{"formula": "BaIn2Pb2", "sg": "I4/mmm, No. 139", "xc": "r2SCAN meta-GGA", "density [g/cm³]": 7.79, "energy above competing phases [meV/atom]": 13, "cohesive energy [eV/atom]": 2.94, "states at Fermi level [per eV per atom]": 0.30}
{"formula": "CaHSeI", "sg": "Ima2, No. 46", "xc": "r2SCAN meta-GGA", "net moment [μB/atom]": 0.00}
{"formula": "HgPd2Se3", "sg": "P-3m1", "xc": "r2SCAN meta-GGA", "volume [Å³/atom]": 21.2}
{"formula": "NaInTe", "sg": "Cmcm, No. 63", "xc": "r²SCAN+rVV10, harmonic", "root-mean-square displacement of Na along one axis at 298 K by r2SCAN with dispersion forces [Å]": 0.190}
{"formula": "Y5Ir2", "sg": "C2/c", "xc": "r2SCAN meta-GGA", "volume [Å³/atom]": 26.4}
{"formula": "CaHg2", "sg": "P6/mmm, No. 191", "xc": "phonons alone in PBEsol, at 300 K", "mean free path of electrons at 300 K [nm]": 6.1}
{"formula": "SmBi(PO4)2", "sg": "P21, No. 4", "xc": "HSE06 hybrid DFT", "remark": "4f levels left out", "computed band gap [eV]": 6.04}
{"formula": "TlSiP", "sg": "P-3m1, No. 164", "xc": "optB86b-vdW", "density [g/cm³]": 6.23, "energy above competing phases [meV/atom]": 22, "states at Fermi level [per eV per atom]": 0.30}
{"formula": "tungsten ditelluride", "sg": "P-6m2, No. 187", "xc": "r2SCAN meta-GGA", "mean electron mass [m_e]": 0.55}
{"formula": "Pd3P2Se6S2", "sg": "P-3m1, No. 164", "xc": "r²SCAN+rVV10", "computed band gap [eV]": 1.42}
{"formula": "PtSnS", "sg": "P213, No. 198", "xc": "r²SCAN+rVV10", "volume [Å³/atom]": 19.3}
{"formula": "NiAs-type zirconium monotelluride", "xc": "r²SCAN+D4", "density [g/cm³]": 7.60, "energy above competing phases [meV/atom]": 82, "states at Fermi level [per eV per atom]": 0.37}
{"formula": "Mo3Se2S4", "sg": "Amm2, No. 38", "xc": "r²SCAN+rVV10", "energy of formation [eV/atom]": -0.88}
{"formula": "Bi2InSe4I", "sg": "R3m, No. 160", "xc": "r²SCAN+rVV10", "volume [Å³/atom]": 31.4}
{"formula": "RbHgScSe3", "sg": "C2/m, No. 12", "xc": "HSE06 hybrid DFT", "computed least direct gap [eV]": 2.36}
{"formula": "Na2PdSe2", "sg": "Cmc21", "case": "gap: own, wavelength: 2000, thickness: 500", "xc": "r²SCAN with independent particles and r²SCAN's gap", "electronic permittivity by independent particles": 8.26}